Simulation summary

Within r2SCAN+rVV10, monoclinic Ag2In2GeSe6 [Cc, #9] is found to have a magnetic moment per atom of 0.0 μB/atom.